When Sr2LuBiO6 (No. 14) is calculated with DFT-r2SCAN, the hole mass along the b-axis is 1.8 m₀, the effective mass of holes at 16° to the c-axis is 2.2 m₀ and the hole effective mass at 16° from the a* axis is 2.7 m₀.
When C11H11NO3S (No. 2) is calculated with r²SCAN+rVV10, the principal EFG component Vzz at the N site is -7.72 ×10²¹ V/m², the EFG asymmetry (N) is 0.06, the unsigned quadrupole coupling constant (QCC) of N is 3.81 MHz, the highest N NQR frequency is 2.91 MHz, the principal EFG component Vzz at the S site is -18.4 ×10²¹ V/m² and the EFG asymmetry (S) is 0.93.
When Sc4GeSiN (No. 63) is calculated with DFT-r2SCAN, the average volume per atom is 18.2 Å3/atom.
We ran DFT-r2SCAN on LaPd4As2 (P42/mnm) and found that its absorptive part of the interband relative permittivity at 0.5 eV is 46, its absorptive part of the interband relative permittivity at 0.75 eV is 35, its absorptive part of the interband relative permittivity at 1 eV is 34, its absorptive part of the interband relative permittivity at 1.25 eV is 27, its absorptive part of the interband relative permittivity at 1.5 eV is 19 and its absorptive part of the interband relative permittivity at 2 eV is 16.
When WO2Cl2 (No. 26) is calculated with r²SCAN+rVV10 (remark: elastically unstable), the 11 component of the elastic stiffness tensor in Voigt notation is 22.9 GPa, the 12 component of the elastic stiffness tensor in Voigt notation is 2.5 GPa, the 13 component of the elastic stiffness tensor in Voigt notation is 3.6 GPa, the 22 component of the elastic stiffness tensor in Voigt notation is 98.6 GPa, the 23 component of the elastic stiffness tensor in Voigt notation is 54.6 GPa and the 33 component of the elastic stiffness tensor in Voigt notation is 94.4 GPa.
We ran DFT-r2SCAN on La2Co2Ga (No. 71) and found that its number of electrons in occupied 4s states per Ga atom is 1.2, its occupied Ga 4s band centre relative to EF is -6.86 eV, its number of electrons in occupied 4p states per Ga atom is 2.3 and its occupied Ga 4p band centre relative to EF is -2.45 eV.
When YPd2Si (No. 62) is calculated with DFT-r2SCAN, the number of electrons in occupied 4d states per Y atom is 2.0, the occupied Y 4d band centre relative to EF is -2.87 eV, the number of electrons in occupied 4d states per Pd atom is 9.3, the occupied Pd 4d band centre relative to EF is -3.73 eV, the number of electrons in occupied 3p states per Si atom is 3.0 and the occupied Si 3p band centre relative to EF is -3.59 eV.
When KTlCdCl6 (P312) is calculated with r²SCAN+rVV10, the theoretical E_gap is 2.80 eV.
We ran DFT-r2SCAN on AgCd2(PO4)2 (No. 2) and found that its ΔE_hull is 3 meV per atom, its cohesion energy is 4.49 eV atom⁻¹ and its density is 5.00 g cm⁻³.
We ran DFT-r2SCAN on BaCa2ZnO4 (Cmcm) and found that its electron effective mass m* is 0.67 m₀.
We ran r²SCAN+U on MnV(PO4)2F2 (P-1) and found that its DOS effective mass md* of the conduction band is 5.4 m₀, its NC (300 K) is 3.2e+20 cm⁻³, its energy distance to the next-lowest conduction band with the same spin orientation is 0.01 eV, its hole effective mass is 5.1 m₀, its effective hole mass for density of states calculations is 6.5 m₀ and its 300 K effective density of valence-band states NV is 4.2e+20 cm⁻³.
When La2Mg4NiCu (No. 38) is calculated with DFT-r2SCAN, the unsigned quadrupole coupling constant (QCC) of Cu is 35.2 MHz and the highest Cu NQR frequency is 17.7 MHz.